When 197Au Mössbauer spectroscopy of CaLaAuTe3 (C2/m, No. 12) is calculated with r2SCAN+rVV10, the ΔEQ(Au) is 1.13 mm/s, the Au-site Vzz is 9.45 ×10²¹ V/m² and the ηQ(Au) is 0.89.

When AlGaN2(100) [Pmc21] [wurtzite (11-20)] on a Bi2Te3(0001) [R-3m] substrate is calculated with r2SCAN+rVV10 with HSE06 band edges, the VBO (AlGaN2 relative to Bi2Te3) is -0.92 eV and the CBO (AlGaN2 relative to Bi2Te3) is 3.38 eV.

We ran r2SCAN+rVV10 with HSE06 band edges on PbBrF(001) [P4/nmm] on a HfO2(001) [P42/nmc] substrate (remark: this method missed its lab check) and found that its CBO (PbBrF relative to HfO2) is -1.82 eV.

We ran r2SCAN+rVV10 on Cu2HgI3Cl (Cm, No. 8) and found that its unsigned quadrupole coupling constant (QCC) of Hg is 193 MHz and its Hg NQR frequency ν_NQR (highest line) is 100 MHz.